First-principles data

According to DFT-r2SCAN, an O atom (bonded to 1 In, 1 Ga and 1 Zn; 2.65 Å from the defect) at interstitial H (charge -1; as H on metal; nearest metals In at 1.8 Å, Ga at 2.5 Å, Zn at 2.7 Å, In at 3.0 Å and Ga at 3.1 Å) in amorphous 3:2:1 indium-gallium-zinc oxide (remark: not checked against measurements; a learned potential made the glass; usually not the lowest form at this charge; without the cell's charged background, about 0.2 eV higher per unit of positive charge; with the core hole its sign may differ) has an initial-state O 1s binding-energy shift (relative to its element's mean in the defect-free film) of -0.15 eV and an initial-state O 1s binding-energy shift (relative to the same atom without the defect) of -0.22 eV.
According to DFT-r2SCAN, an O atom (neighbours Ga at 1.87 Å (which has 4 O), Zn at 1.89 Å (3 O), In at 2.08 Å (5 O); 3.74 Å from the defect) at an O vacancy holding one H (charge -1; as H on metal; the missing O was bonded to 2 In, 1 Ga and 1 Zn; nearest metals Ga at 2.1 Å, In at 2.2 Å, Zn at 2.2 Å, In at 2.4 Å and Zn at 3.2 Å) in amorphous 1:3:2 indium-gallium-zinc oxide (remark: not checked against measurements; a learned potential made the glass; it may ionize in a larger cell; metals trap two of the electrons, and in HSE06 such forms are almost never as stable as charge +1; without the cell's charged background, about 0.2 eV higher per unit of positive charge; with the core hole its sign may differ) has an initial-state O 1s binding-energy shift (relative to its element's mean in the defect-free film) of -0.34 eV and an initial-state O 1s binding-energy shift (relative to the same atom without the defect) of -0.66 eV.
According to DFT-r2SCAN, an O atom (bonded to 1 In and 2 Ga; 3.34 Å from the defect) at an O vacancy holding two H (charge +2; as one H on metal and a hydroxyl; the missing O was bonded to 1 In and 2 Ga; nearest metals Ga at 1.9 Å, In at 2.2 Å, Ga at 2.5 Å, Ga at 2.8 Å and Ga at 3.6 Å) in amorphous In-Ga oxide (In:Ga = 1:2) (remark: not checked against measurements; a learned potential made the glass; without the cell's charged background, about 0.2 eV higher per unit of positive charge; with the core hole its sign may differ) has an initial-state O 1s binding-energy shift (relative to its element's mean in the defect-free film) of 0.04 eV and an initial-state O 1s binding-energy shift (relative to the same atom without the defect) of 0.27 eV.
At the DFT-r2SCAN level, an O atom (bonded to 1 In, 1 Ga and 1 Zn; 3.61 Å from the defect) at an O vacancy holding two H (charge 0; as two H on metals; the missing O was bonded to 2 In and 1 Ga; nearest metals In at 1.8 Å, Ga at 2.0 Å, In at 2.9 Å, Zn at 3.1 Å and In at 3.3 Å) in amorphous 3:1:1 indium-gallium-zinc oxide (remark: not checked against measurements; a learned potential made the glass; includes a lasting rearrangement of the glass; with the core hole its sign may differ) shows an initial-state O 1s binding-energy shift (relative to its element's mean in the defect-free film) of 0.00 eV and an initial-state O 1s binding-energy shift (relative to the same atom without the defect) of -0.02 eV.
At the DFT-r2SCAN level, an O atom (bonded to 3 Ga; 3.96 Å from the defect) at interstitial H (charge -1; as a hydroxyl; nearest metals Ga at 2.4 Å, Ga at 2.4 Å, Ga at 2.5 Å, Ga at 3.0 Å and Ga at 3.2 Å) in amorphous Ga2O3 (a-Ga2O3) (remark: not checked against measurements; a learned potential made the glass; metals trap two of the electrons; without the cell's charged background, about 0.2 eV higher per unit of positive charge; with the core hole its sign may differ) shows an initial-state O 1s binding-energy shift (relative to its element's mean in the defect-free film) of 0.65 eV and an initial-state O 1s binding-energy shift (relative to the same atom without the defect) of 0.05 eV.
According to DFT-r2SCAN, an O atom (bonded to 3 In and 1 Ga; 2.65 Å from the defect) at interstitial H (charge +1; as a hydroxyl; nearest metals In at 2.5 Å, In at 2.5 Å, In at 2.8 Å, In at 3.0 Å and In at 3.1 Å) in amorphous In-Ga oxide (In:Ga = 2:1) (remark: not checked against measurements; a learned potential made the glass; without the cell's charged background, about 0.2 eV higher per unit of positive charge; with the core hole its sign may differ) has an initial-state O 1s binding-energy shift (relative to its element's mean in the defect-free film) of 0.01 eV and an initial-state O 1s binding-energy shift (relative to the same atom without the defect) of 0.10 eV.
At the DFT-r2SCAN level, an O atom (bonded to 1 In, 1 Ga and 1 Zn; 3.15 Å from the defect) at interstitial H (charge -1; as H on metal; nearest metals In at 1.8 Å, Zn at 2.5 Å, Ga at 2.9 Å, In at 3.1 Å and Ga at 3.1 Å) in amorphous InGaZnO4 quenched at 3 K/ps (remark: not checked against measurements; a learned potential made the glass; usually not the lowest form at this charge; includes a lasting rearrangement of the glass; without the cell's charged background, about 0.2 eV higher per unit of positive charge; with the core hole its sign may differ) shows an initial-state O 1s binding-energy shift (relative to its element's mean in the defect-free film) of 0.11 eV and an initial-state O 1s binding-energy shift (relative to the same atom without the defect) of -0.02 eV.
According to DFT-r2SCAN, an O atom (bonded to 1 Ga and 2 Zn; 2.92 Å from the defect) at an O vacancy holding one H (charge +1; as H on metal; the missing O was bonded to 2 Ga and 1 Zn; nearest metals Zn at 1.9 Å, Ga at 2.0 Å, Ga at 3.1 Å, Zn at 3.3 Å and Zn at 3.5 Å) in amorphous Ga-Zn mixed oxide with a molar Ga-to-Zn ratio of 1:1 (remark: not checked against measurements; a learned potential made the glass; without the cell's charged background, about 0.2 eV higher per unit of positive charge; with the core hole its sign may differ) has an initial-state O 1s binding-energy shift (relative to its element's mean in the defect-free film) of -0.46 eV and an initial-state O 1s binding-energy shift (relative to the same atom without the defect) of 0.18 eV.
According to DFT-r2SCAN, an O atom (bonded to 2 Ga and 1 Zn; 2.58 Å from the defect) at interstitial H (charge -1; as a hydroxyl; nearest metals Ga at 2.5 Å, Zn at 2.5 Å, Ga at 2.5 Å, Ga at 2.5 Å and Ga at 2.7 Å) in amorphous 1:4:1 indium-gallium-zinc oxide (remark: not checked against measurements; a learned potential made the glass; metals trap two of the electrons, and in HSE06 such forms are almost never as stable as charge +1; includes a lasting rearrangement of the glass; without the cell's charged background, about 0.2 eV higher per unit of positive charge; with the core hole its sign may differ) has an initial-state O 1s binding-energy shift (relative to its element's mean in the defect-free film) of 0.04 eV and an initial-state O 1s binding-energy shift (relative to the same atom without the defect) of 0.42 eV.
At the DFT-r2SCAN level, an O atom (bonded to 1 In and 3 Ga; 3.61 Å from the defect) at interstitial H (charge +1; as a hydroxyl; nearest metals Zn at 2.4 Å, Ga at 2.5 Å, In at 2.6 Å, In at 2.8 Å and In at 2.9 Å) in amorphous In-Ga-Zn oxide (In:Ga:Zn = 4:1:1) (remark: not checked against measurements; a learned potential made the glass; without the cell's charged background, about 0.2 eV higher per unit of positive charge; with the core hole its sign may differ) shows an initial-state O 1s binding-energy shift (relative to its element's mean in the defect-free film) of 0.89 eV and an initial-state O 1s binding-energy shift (relative to the same atom without the defect) of 0.09 eV.
According to DFT-r2SCAN, an O atom (bonded to 4 Zn; 2.87 Å from the defect) at an O vacancy holding two H (charge +2; as one H on metal and a hydroxyl; the missing O was bonded to 1 Ga and 3 Zn; nearest metals Zn at 1.9 Å, Zn at 2.0 Å, Zn at 2.3 Å, Ga at 3.1 Å and Zn at 3.4 Å) in amorphous 2:1:3 indium-gallium-zinc oxide (remark: not checked against measurements; a learned potential made the glass; without the cell's charged background, about 0.2 eV higher per unit of positive charge; with the core hole its sign may differ) has an initial-state O 1s binding-energy shift (relative to its element's mean in the defect-free film) of 0.22 eV and an initial-state O 1s binding-energy shift (relative to the same atom without the defect) of 0.12 eV.
According to DFT-r2SCAN, an O atom (bonded to 3 In; 3.27 Å from the defect) at an O vacancy (charge +2; the missing O was bonded to 3 In; nearest metals In at 2.3 Å, In at 2.4 Å, In at 2.4 Å, In at 3.2 Å and In at 3.5 Å) in amorphous In-Zn oxide (In:Zn = 5:1) (remark: not checked against measurements; a learned potential made the glass; without the cell's charged background, about 0.2 eV higher per unit of positive charge; with the core hole its sign may differ) has an initial-state O 1s binding-energy shift (relative to its element's mean in the defect-free film) of -0.04 eV and an initial-state O 1s binding-energy shift (relative to the same atom without the defect) of 0.19 eV.
According to DFT-r2SCAN, an O atom (neighbours In at 2.07 Å (which has 5 O), In at 2.13 Å (6 O), In at 2.15 Å (6 O), In at 2.54 Å (4 O); 3.6 Å from the defect) at an O vacancy holding one H (charge -1; as H on metal; the missing O was bonded to 1 In and 2 Ga; nearest metals Ga at 1.7 Å, In at 1.8 Å, Ga at 2.1 Å, Ga at 3.0 Å and Ga at 3.5 Å) in amorphous In-Ga-Zn oxide (In:Ga:Zn = 2:3:1) (remark: not checked against measurements; a learned potential made the glass; the structure isn't a minimum in HSE06; metals trap two of the electrons, and in HSE06 such forms are almost never as stable as charge +1; includes a lasting rearrangement of the glass; without the cell's charged background, about 0.2 eV higher per unit of positive charge; with the core hole its sign may differ) has an initial-state O 1s binding-energy shift (relative to its element's mean in the defect-free film) of -0.34 eV and an initial-state O 1s binding-energy shift (relative to the same atom without the defect) of -0.40 eV.
According to DFT-r2SCAN, an O atom (bonded to 3 Ga; 3.12 Å from the defect) at an O vacancy with one H 2.4 Å away (charge -1; as H on metal; the missing O was bonded to 3 Ga; the metals nearest to the vacant site are Ga at 1.4 Å, Zn at 2.0 Å, Ga at 2.3 Å, Zn at 3.0 Å and Ga at 3.2 Å) in amorphous In-Ga-Zn oxide (In:Ga:Zn = 1:2:1) (remark: not checked against measurements; a learned potential made the glass; metals trap two of the electrons, and in HSE06 such forms are almost never as stable as charge +1; without the cell's charged background, about 0.2 eV higher per unit of positive charge; with the core hole its sign may differ) has an initial-state O 1s binding-energy shift (relative to its element's mean in the defect-free film) of 0.09 eV and an initial-state O 1s binding-energy shift (relative to the same atom without the defect) of 0.22 eV.
According to DFT-r2SCAN, an O atom (bonded to 2 In and 2 Zn; 2.99 Å from the defect) at an O vacancy holding one H (charge -1; as H on metal; the missing O was bonded to 1 In and 3 Zn; nearest metals Zn at 2.2 Å, Zn at 2.2 Å, Zn at 2.2 Å, In at 2.3 Å and Zn at 2.7 Å) in amorphous In-Zn mixed oxide with a molar In-to-Zn ratio of 1:1 (remark: not checked against measurements; a learned potential made the glass; it may ionize in a larger cell; metals trap two of the electrons, and in HSE06 such forms are almost never as stable as charge +1; without the cell's charged background, about 0.2 eV higher per unit of positive charge; with the core hole its sign may differ) has an initial-state O 1s binding-energy shift (relative to its element's mean in the defect-free film) of 0.10 eV and an initial-state O 1s binding-energy shift (relative to the same atom without the defect) of 0.31 eV.
At the DFT-r2SCAN level, an O atom (bonded to 2 Ga and 1 Zn; 2.96 Å from the defect) at interstitial H (charge -1; as a hydroxyl; nearest metals Ga at 2.4 Å, Ga at 2.4 Å, Ga at 2.7 Å, Zn at 2.8 Å and Ga at 3.1 Å) in amorphous Ga-Zn mixed oxide with a molar Ga-to-Zn ratio of 2:1 (remark: not checked against measurements; a learned potential made the glass; metals trap two of the electrons; includes a lasting rearrangement of the glass; without the cell's charged background, about 0.2 eV higher per unit of positive charge; with the core hole its sign may differ) shows an initial-state O 1s binding-energy shift (relative to its element's mean in the defect-free film) of 0.17 eV and an initial-state O 1s binding-energy shift (relative to the same atom without the defect) of 0.16 eV.